DFT results

compound; symmetry; case; theory; remark; result
monoclinic zirconium(IV) oxide; -; defect pair of a calcium substitutional on zirconium and a hafnium substitutional on zirconium, charge -2; r²SCAN; -; "Bader charge of O (one atom 1.0 Å from the defect's centre) -1.35 e; Bader charge of O (one atom 2.2 Å from the defect's centre) -1.30 e; Bader charge of O (one atom 2.4 Å from the defect's centre) -1.29 e; Bader charge of O (one atom 2.5 Å from the defect's centre) -1.31 e; Bader charge of O (one atom 2.8 Å from the defect's centre) -1.36 e; Bader charge of O (one atom 2.9 Å from the defect's centre) -1.34 e"
3C-carborundum; -; antisite silicon on the carbon sublattice, 3C polytype, charge +1, spin 1/2, about Cs symmetry, nucleus: C with 4 Si at 1.85 to 1.91 Å, 3.15 Å from the atom with the most spin, mean of 2 alike; r²SCAN on HSE06 geometries; -; net spin on the atom (in its Voronoi cell) 0.067 electrons
the aqueous cleavage of the Si-N bond of SiF3-NHBH2 (a cluster model of SiBN) by HF2⁻; -; 3 further explicit waters, etchant at 1 mol/L, associative path; PBE0-D3(BJ)/SMD//B3LYP-D4; "this method missed its lab check; no saddle was found, so a constrained structure stands in for it"; Gibbs energy of the first transition state relative to the separated reactants (Si-F forms, 25 °C) 27.3 kJ/mol
single Co atom adsorbed on Ag(110); -; -; RPBE; "the same calculation in r2SCAN+rVV10 missed its lab check on metal adatoms; the adatom is metastable, as it's lower once it enters or rearranges the surface"; adsorption energy from the free atom (negative if bound) -2.447 eV
Cl–H bond cleavage (HCl* → Cl* + H*) on the F-covered (12.1 atoms/nm²) Si termination of tetragonal WSi2(112); -; 1.24 nm² cell; optB88-vdW//rev-vdW-DF2; "not checked against measurements; the surface itself rearranges; the layer rearranges into a higher form than its reference, and a lower one may exist; the layer has a lower arrangement that the search missed; the search may have missed a lower arrangement of the layer; may include a further rebuilding of the surface"; reaction energy (each species adsorbed separately) -1.02 eV
wurtzite AlN; P63mc; Li on Al's site next to Si on Al's site, in its lowest form at each charge; r²SCAN; not checked against measurements; "relaxation volume (charge 0) -0.7 Å³; slope of the formation energy with tensile biaxial strain in the (001) plane (charge 0) -48 meV/%; slope of the formation energy with tensile strain under uniaxial stress along [100] (charge 0, minimum over orientations) -28 meV/%; slope of the formation energy with tensile strain under uniaxial stress along [100] (charge 0, maximum over orientations) -11 meV/%"
Ga-Zn-O in the amorphous phase (Ga:Zn at. ratio 5:1); -; "Ga atom (bonded to 4 O; 3.26 Å from the defect) at an O vacancy (charge +2; the missing O was bonded to 3 Ga; nearest metals Ga at 2.2 Å, Ga at 2.3 Å, Ga at 2.4 Å, Ga at 2.9 Å and Ga at 3.3 Å)"; HSE06 on r²SCAN geometries; "such values missed their lab check; a learned potential made the glass"; quadrupole coupling C_Q of ⁷¹Ga -22.0 MHz
C vacancy near the SiO2/4H-SiC interface on the polar faces (model 3); -; 6.4 Å into the 4H-SiC from interface 1, the Si face, (0001), of 4H-SiC against SiO2, at a site bonded to 4 Si; HSE; "one site in one model; this method missed its lab check"; "transition level above valence band of amorphous SiO2 (+1/0) 4.04 eV; transition level below conduction band of amorphous SiO2 (+1/0) 3.44 eV; transition level above valence band of 4H-SiC (0/-1) 2.72 eV; transition level below conduction band of 4H-SiC (0/-1) 0.42 eV; transition level above valence band of amorphous SiO2 (0/-1) 5.15 eV; transition level below conduction band of amorphous SiO2 (0/-1) 2.32 eV"